Calculated properties

Compound; Space group; System; Theory; Remark; Result
NaMgBO3; C2/m; -; r²SCAN+rVV10; -; formation energy -2.67 eV per atom
Y₃As₂S; Immm; (105) surface plane; r²SCAN+rVV10; -; specific surface energy 1.10 J m⁻²
LiNiMnO₄; Imma; -; r²SCAN+U; without scattering by spins; "lattice thermal conductivity along the a axis at 300 K from the Boltzmann transport equation with r2SCAN+U 20.89 W/mK; b-axis κ_L at 300 K from the phonon BTE with r2SCAN+U 23.68 W/mK; κ_ph ∥ c (300 K, BTE, r2SCAN with Hubbard U) 16.45 W/mK; largest eigenvalue of κ_lat (r2SCAN+U, phonon BTE, T = 300 K) 23.68 W/mK; average lattice thermal conductivity of the isotopically pure crystal at 300 K (BTE, r2SCAN+U) 20.78 W/mK"
Cs₂ScInF₆; Fm-3m; -; r²SCAN+rVV10; -; mean atomic volume 19.7 Å³ per atom
KV₃O₇; C2/m; -; HSE06; -; calculated VBM–CBM gap 1.86 eV
AcIr₂Al₅; Immm; -; r²SCAN+rVV10; -; formation energy -0.82 eV per atom
Pt2Cu; Pnma; (102) surface; r2SCAN; -; specific surface energy 1.59 J m⁻²
Sc₂TiRe₃; R-3m; -; r2SCAN; -; formation energy -0.34 eV per atom